Relaxed structures from a DFT study of the aqueous equilibrium [Mo(H2O)6]³⁺ + C4H4O6²⁻ ⇌ [Mo(C4H4O6)(H2O)3]⁺ + 3 H2O; ligand, in any protonation state: L-tartrate

They can include metastable forms and fragments. Learned potentials proposed many of the starting structures.

A dissolved species (4 C, 12 H, 1 Mo and 10 O atoms, charge +1, quartet), relaxed in B3LYP-D4 in a continuum of water:
27
pbc="F F F"
Mo 0.604 -0.788 -0.723
O -0.877 -1.652 0.425
C -1.626 -1.129 1.343
O -2.34 -1.804 2.088
C -1.628 0.41 1.471
O -2.218 1.013 0.313
C -0.209 0.976 1.643
O 0.636 0.776 0.548
C -0.298 2.492 1.895
O 0.383 3.204 1.012
O -0.919 3 2.809
H -2.215 0.668 2.363
H 0.202 0.531 2.57
O 2.108 -1.832 0.452
O -0.935 0.186 -1.872
O 2.205 0.112 -1.907
O 0.584 -2.488 -2.132
H 3.029 -1.538 0.341
H -0.033 -2.437 -2.882
H -1.547 0.619 -1.216
H 2.237 -0.09 -2.858
H -3.179 0.881 0.333
H 2.125 -2.803 0.394
H -0.633 0.88 -2.482
H 2.327 1.074 -1.828
H 1.433 -2.787 -2.501
H 0.784 2.526 0.402

A dissolved species (4 C, 14 H, 1 Mo and 11 O atoms, charge +1, quartet), relaxed in B3LYP-D4 in a continuum of water:
30
pbc="F F F"
Mo -1.149 0.102 -0.696
O 0.1 -0.919 3.188
C 1.063 -0.056 2.899
O 1.799 0.409 3.75
C 1.136 0.294 1.407
O 0.15 -0.436 0.738
C 2.554 -0.005 0.857
O 2.902 -1.361 1.052
C 2.556 0.359 -0.637
O 2.595 -0.604 -1.452
O 2.426 1.574 -0.941
H 0.974 1.385 1.34
H 3.273 0.639 1.388
O -2.642 0.623 -2.225
O -0.191 1.973 -1.127
O -2.349 1.092 0.806
O -2.133 -1.793 -0.337
O 0.031 -0.821 -2.244
H -3.102 -1.828 -0.423
H -3.584 0.593 -1.984
H -2.257 0.749 1.713
H -3.304 1.183 0.643
H -0.205 -1.738 -2.464
H -0.47 2.403 -1.952
H 0.811 1.946 -1.132
H 2.814 -1.784 0.177
H -0.324 -1.122 2.311
H -1.917 -2.237 0.503
H 1.013 -0.815 -2.061
H -2.569 0.194 -3.095

A dissolved species (4 C, 10 H, 1 Mo and 9 O atoms, charge +1, quartet), relaxed in B3LYP-D4 in a continuum of water:
24
pbc="F F F"
Mo -0.557 -0.737 -0.625
O 1.431 -1.122 -0.187
C 1.948 -0.55 0.86
O 3.126 -0.633 1.191
C 0.963 0.309 1.666
O -0.339 -0.282 1.459
C 0.939 1.785 1.21
O 2.096 2.428 1.68
C 0.761 2.015 -0.307
O -0.02 1.225 -0.967
O 1.33 2.985 -0.809
H 1.211 0.272 2.734
H 0.032 2.228 1.67
O -1.104 -2.815 -0.315
O -2.676 -0.3 -0.845
O -0.434 -1.185 -2.722
H -1.036 0.196 1.945
H 2.333 3.1 1.015
H -1.957 -2.998 0.118
H -0.447 -3.383 0.125
H -2.921 0.634 -0.967
H -3.178 -0.803 -1.51
H -0.534 -0.447 -3.349
H -0.968 -1.921 -3.07

A dissolved species (4 C, 14 H, 1 Mo and 11 O atoms, charge +1, quartet), relaxed in B3LYP-D4 in a continuum of water:
30
pbc="F F F"
Mo -1.102 -1.63 0.755
O -0.157 -0.817 -0.932
C -0.481 0.252 -1.566
O -1.634 0.692 -1.701
C 0.711 1.064 -2.076
O 1.874 0.274 -2.2
C 0.941 2.213 -1.068
O 1.301 1.737 0.22
C 1.965 3.223 -1.603
O 1.937 3.645 -2.74
O 2.87 3.651 -0.731
H 0.457 1.505 -3.05
H 0.001 2.775 -0.952
O -0.519 0.272 1.753
O 0.801 -2.526 1.293
O -2.942 -0.698 0.117
O -1.685 -3.342 -0.11
O -2.044 -2.313 2.6
H -2.186 -3.273 2.681
H -0.963 -3.93 -0.381
H -0.207 0.237 2.671
H -3.399 -0.156 0.783
H 1.418 -1.974 1.804
H 2.008 1.071 0.135
H 1.745 -0.519 -1.648
H -1.665 -2.021 3.447
H 0.114 0.848 1.258
H 2.73 3.216 0.135
H -2.674 -0.081 -0.627
H 0.784 -3.394 1.733

A dissolved species with 12 outer waters (4 C, 36 H, 1 Mo and 22 O atoms, charge +1, quartet), relaxed in B3LYP-D4 in a continuum of water:
63
pbc="F F F"
Mo 0.242 -0.222 0.072
O -1.056 -1.311 1.312
C -1.79 -0.91 2.302
O -2.307 -1.687 3.109
C -2.03 0.606 2.427
O -2.795 1.025 1.304
C -0.694 1.383 2.529
O 0.09 1.339 1.377
C -1.007 2.86 2.805
O -0.573 3.659 1.852
O -1.609 3.268 3.787
H -2.597 0.773 3.352
H -0.161 0.998 3.421
O 1.94 -1.003 1.123
O -1.525 0.533 -0.945
O 1.624 0.92 -1.104
O 0.33 -1.92 -1.297
H 2.745 -1.226 0.588
H -0.385 -1.91 -1.979
H -2.147 0.827 -0.223
H 1.867 0.599 -2.015
H -3.525 1.646 1.582
H 1.787 -1.82 1.691
H -1.406 1.295 -1.58
H 1.433 1.898 -1.187
H 1.184 -2.149 -1.751
H -0.12 3.027 1.215
O 1.691 -3.247 2.488
H 2.492 -3.706 2.155
H 0.928 -3.671 2.028
O 2.706 -2.429 -2.441
H 2.897 -3.285 -2.854
H 3.323 -2.336 -1.669
O -1.127 2.389 -2.813
H -0.841 1.739 -3.516
H -1.902 2.852 -3.166
O -0.599 -4.023 1.138
H -0.857 -3.071 1.166
H -0.368 -4.18 0.21
O 4.126 -4.221 1.425
H 4.129 -5.074 0.96
H 4.829 -4.298 2.09
O -1.783 -1.407 -2.9
H -2.028 -0.762 -2.201
H -2.56 -1.969 -3.044
O -4.781 2.623 2.049
H -5.355 2.846 1.301
H -4.474 3.491 2.413
O 4.104 -1.991 -0.181
H 4.231 -2.798 0.376
H 4.959 -1.534 -0.196
O 1.015 3.472 -1.524
H 0.738 3.993 -0.755
H 0.182 3.247 -2.006
O -0.349 0.43 -4.478
H 0.58 0.242 -4.213
H -0.874 -0.289 -4.066
O 2.234 -0.011 -3.539
H 2.501 -0.932 -3.295
H 3 0.386 -3.981
O -3.79 4.909 3.213
H -2.932 4.506 3.467
H -3.56 5.614 2.588

A dissolved species with 12 outer waters (4 C, 36 H, 1 Mo and 22 O atoms, charge +1, quartet), relaxed in B3LYP-D4 in a continuum of water:
63
pbc="F F F"
Mo 0.201 0.115 -0.129
O -1.037 -1.009 1.124
C -1.732 -0.589 2.131
O -2.055 -1.315 3.079
C -2.175 0.887 2.116
O -2.917 1.197 0.944
C -0.946 1.809 2.211
O 0.001 1.653 1.196
C -1.403 3.28 2.19
O -0.784 3.97 1.244
O -2.214 3.773 2.95
H -2.794 1.051 3.01
H -0.5 1.638 3.211
O 1.896 -0.654 0.914
O -1.5 0.896 -1.231
O 1.479 1.345 -1.4
O 0.41 -1.529 -1.572
H 2.761 -0.722 0.422
H -0.381 -1.596 -2.163
H -2.161 1.134 -0.518
H 1.935 0.79 -2.085
H -3.673 0.548 0.849
H 1.806 -1.463 1.5
H -1.254 1.725 -1.728
H 0.948 2.042 -1.871
H 1.201 -1.386 -2.148
H -0.193 3.276 0.814
O -0.7 -3.735 3.099
H -1.204 -2.889 3.177
H -0.939 -4.033 2.198
O -3.717 -2.592 -0.956
H -3.009 -3.063 -0.463
H -3.225 -2.146 -1.681
O 4.167 -0.58 -0.485
H 4.308 0.387 -0.35
H 4.988 -1.044 -0.192
O 3.88 2.133 -0.121
H 3.005 2.032 -0.553
H 4.362 2.767 -0.674
O -1.189 5.286 -1.281
H -1.255 5.014 -0.347
H -2.092 5.534 -1.535
O 1.786 -2.742 2.539
H 0.892 -3.118 2.755
H 2.291 -3.485 2.176
O -4.766 -0.684 0.675
H -4.398 -1.378 0.065
H -5.609 -0.414 0.281
O -0.382 2.987 -2.466
H -0.468 3.074 -3.428
H -0.662 3.86 -2.08
O 6.442 -1.883 0.329
H 6.766 -2.526 -0.322
H 6.307 -2.403 1.137
O -2.022 -1.311 -2.773
H -2.189 -1.186 -3.719
H -2.001 -0.411 -2.374
O 2.694 -0.643 -2.729
H 3.385 -0.732 -2.024
H 3.139 -0.733 -3.584
O -1.462 -3.626 0.361
H -1.221 -2.702 0.605
H -0.819 -3.88 -0.319

A dissolved species with 12 outer waters (4 C, 34 H, 1 Mo and 21 O atoms, charge +1, quartet), relaxed in B3LYP-D4 in a continuum of water:
60
pbc="F F F"
Mo 0.184 -1.355 0.496
O 2.024 -1.581 1.462
C 2.295 -0.749 2.419
O 3.365 -0.706 3.024
C 1.164 0.242 2.742
O -0.065 -0.392 2.377
C 1.314 1.579 1.977
O 2.386 2.317 2.524
C 1.466 1.447 0.455
O 0.87 0.493 -0.147
O 2.134 2.309 -0.145
H 1.164 0.464 3.819
H 0.362 2.124 2.123
O -0.47 -3.266 1.198
O -1.743 -0.959 -0.441
O 0.749 -2.272 -1.372
H -0.913 0.208 2.534
H 2.764 2.852 1.801
H -1.443 -3.44 1.37
H -0.083 -4.032 0.695
H -1.754 -0.074 -0.924
H -1.94 -1.649 -1.125
H 1.249 -1.643 -1.996
H -0.044 -2.588 -1.87
O -3.021 -3.632 1.786
H -3.403 -2.724 1.712
H -3.507 -4.166 1.138
O -3.714 -0.983 1.483
H -4.597 -0.755 1.153
H -3.112 -0.928 0.703
O 0.699 1.864 -2.745
H 1.257 2.146 -1.993
H 0.802 2.552 -3.445
O -1.716 1.389 -1.632
H -0.855 1.582 -2.096
H -2.417 1.548 -2.283
O 0.928 -4.98 -0.315
H 1.144 -4.231 -0.902
H 0.463 -5.615 -0.881
O 1.993 -0.621 -2.963
H 2.799 -0.3 -2.492
H 1.442 0.194 -3.015
O -1.888 2.832 0.721
H -2.614 3.467 0.64
H -1.855 2.365 -0.148
O 4.027 0.594 -1.515
H 3.474 1.3 -1.124
H 4.686 1.06 -2.052
O -2.15 0.968 2.677
H -2.102 1.674 1.98
H -2.834 0.336 2.353
O -1.75 -2.945 -2.286
H -2.062 -2.797 -3.193
H -2.085 -3.821 -2.035
O 0.992 3.758 -4.719
H 0.193 4.291 -4.859
H 1.174 3.362 -5.586
O 1.547 3.863 4.697
H 1.852 3.351 3.915
H 1.173 4.675 4.325

A dissolved species with 12 outer waters (4 C, 34 H, 1 Mo and 21 O atoms, charge +1, quartet), relaxed in B3LYP-D4 in a continuum of water:
60
pbc="F F F"
Mo -0.336 -0.001 -1.073
O 1.689 -0.291 -0.596
C 2.249 0.602 0.157
O 3.433 0.575 0.5
C 1.313 1.739 0.602
O -0.035 1.257 0.622
C 1.365 2.966 -0.329
O 2.644 3.555 -0.241
C 0.974 2.712 -1.798
O 0.27 1.687 -2.104
O 1.315 3.562 -2.637
H 1.601 2.064 1.611
H 0.589 3.658 0.049
O -1.002 -1.758 -0.059
O -2.417 0.432 -1.437
O -0.316 -1.129 -2.897
H -0.278 0.822 1.58
H 2.734 4.17 -0.989
H -1.66 -1.634 0.682
H -0.298 -2.38 0.286
H -2.589 1.293 -1.931
H -2.922 -0.264 -1.89
H -0.512 -0.579 -3.726
H -0.881 -1.918 -2.935
O -0.76 0.339 -5.014
H -0.749 1.312 -4.841
H -1.626 0.162 -5.412
O 1.266 -1.679 3.092
H 1.211 -2.281 2.313
H 2.19 -1.327 3.11
O 2.869 -2.751 -0.891
H 2.703 -3.089 -1.785
H 2.54 -1.822 -0.902
O 0.93 -3.313 0.893
H 1.672 -3.256 0.235
H 0.751 -4.256 1.03
O 3.769 -0.557 3.07
H 3.774 -0.134 2.186
H 4.496 -1.198 3.044
O -0.592 0.238 2.793
H -1.409 -0.285 2.604
H 0.116 -0.451 2.934
O -2.623 -1.415 2.024
H -3.552 -1.164 1.915
H -2.606 -2.204 2.636
O -2.408 -3.484 3.713
H -2.255 -4.322 3.25
H -1.575 -3.315 4.226
O -0.736 3.066 -4.488
H -0.804 3.708 -5.211
H 0.068 3.312 -3.971
O -0.148 -2.848 5.101
H 0.337 -3.6 5.472
H 0.459 -2.45 4.428
O -2.152 3.312 0.194
H -1.474 2.638 0.379
H -2.318 3.225 -0.766
O -2.695 2.777 -2.578
H -3.559 3.037 -2.932
H -2.039 2.935 -3.302

A dissolved species with 12 outer waters (4 C, 38 H, 1 Mo and 23 O atoms, charge +1, quartet), relaxed in B3LYP-D4 in a continuum of water:
66
pbc="F F F"
Mo -1.218 -0.984 -0.122
O -0.524 -0.014 -1.853
C -1.046 0.977 -2.473
O -2.262 1.221 -2.559
C -0.033 1.972 -3.046
O 1.198 1.366 -3.373
C 0.111 3.102 -1.998
O 0.553 2.669 -0.73
C 0.967 4.26 -2.528
O 0.881 4.687 -3.662
O 1.788 4.814 -1.645
H -0.451 2.42 -3.957
H -0.892 3.539 -1.858
O -0.878 0.966 0.874
O 0.811 -1.618 0.269
O -3.224 -0.298 -0.567
O -1.59 -2.751 -1.076
O -1.965 -1.906 1.673
H -1.889 -2.895 1.654
H -0.971 -2.944 -1.796
H -0.416 0.989 1.755
H -3.542 0.311 0.162
H 1.375 -1.053 0.867
H 1.421 2.165 -0.762
H 1.386 0.6 -2.788
H -1.694 -1.575 2.574
H -0.408 1.625 0.3
H 1.705 4.345 -0.788
H -3.114 0.281 -1.368
H 0.934 -2.566 0.581
O -3.624 1.44 1.411
H -2.65 1.52 1.354
H -3.783 1.016 2.29
O 2.851 1.389 -0.479
H 3.594 1.96 -0.804
H 2.826 0.604 -1.075
O 1.092 -4.118 1.08
H 1.413 -4.157 1.994
H 0.14 -4.394 1.123
O 4.775 2.961 -1.588
H 4.372 2.934 -2.493
H 4.686 3.883 -1.3
O -1.378 -0.847 4.038
H -1.08 -1.405 4.772
H -0.653 -0.195 3.865
O -1.578 -4.45 0.944
H -2.194 -5.217 0.922
H -1.638 -3.977 0.063
O 0.445 0.952 3.202
H 1.297 0.634 2.804
H 0.633 1.802 3.629
O -3.306 -6.619 0.889
H -2.895 -7.444 1.194
H -4.075 -6.503 1.471
O 2.443 -0.047 1.742
H 2.733 0.56 1.011
H 3.244 -0.472 2.083
O -3.916 0.277 3.901
H -4.545 -0.46 3.9
H -3.034 -0.144 4.03
O 2.346 -0.837 -1.972
H 3.044 -1.453 -2.24
H 1.823 -1.292 -1.277
O 3.561 2.66 -4.017
H 2.7 2.231 -3.801
H 3.318 3.504 -4.427

A dissolved species with 12 outer waters (4 C, 38 H, 1 Mo and 23 O atoms, charge +1, quartet), relaxed in B3LYP-D4 in a continuum of water:
66
pbc="F F F"
Mo -1.214 -0.982 -0.168
O -0.469 0.003 -1.869
C -0.971 0.999 -2.498
O -2.184 1.243 -2.619
C 0.059 1.998 -3.029
O 1.301 1.395 -3.32
C 0.168 3.123 -1.971
O 0.568 2.684 -0.691
C 1.037 4.285 -2.466
O 0.989 4.718 -3.6
O 1.827 4.836 -1.553
H -0.329 2.452 -3.951
H -0.841 3.557 -1.862
O -0.906 0.961 0.854
O 0.802 -1.617 0.285
O -3.206 -0.296 -0.674
O -1.557 -2.742 -1.144
O -2.017 -1.916 1.597
H -1.939 -2.905 1.573
H -0.921 -2.929 -1.851
H -0.471 0.978 1.749
H -3.55 0.306 0.049
H 1.346 -1.057 0.903
H 1.437 2.18 -0.697
H 1.47 0.626 -2.734
H -1.772 -1.592 2.508
H -0.423 1.627 0.301
H 1.716 4.363 -0.702
H -3.07 0.291 -1.467
H 0.915 -2.568 0.592
O 2.389 -0.059 1.818
H 2.7 0.556 1.102
H 3.181 -0.486 2.178
O 0.347 0.929 3.222
H 1.21 0.613 2.848
H 0.522 1.774 3.662
O 2.404 -0.814 -1.899
H 3.112 -1.426 -2.15
H 1.861 -1.277 -1.225
O -3.336 -6.622 0.745
H -2.893 -7.474 0.886
H -4.024 -6.593 1.429
O -3.673 1.42 1.311
H -2.698 1.503 1.286
H -3.858 0.986 2.18
O 2.858 1.403 -0.374
H 3.611 1.975 -0.673
H 2.851 0.621 -0.977
O -1.605 -4.457 0.861
H -2.218 -5.225 0.815
H -1.639 -3.978 -0.018
O 4.822 2.972 -1.418
H 4.445 2.954 -2.335
H 4.734 3.892 -1.127
O 1.058 -4.125 1.079
H 1.353 -4.174 2.002
H 0.106 -4.402 1.091
O -1.498 -0.878 3.986
H -1.222 -1.445 4.721
H -0.769 -0.224 3.841
O -4.04 0.228 3.778
H -4.663 -0.514 3.745
H -3.16 -0.187 3.932
O 3.679 2.7 -3.885
H 2.814 2.264 -3.698
H 3.442 3.551 -4.285
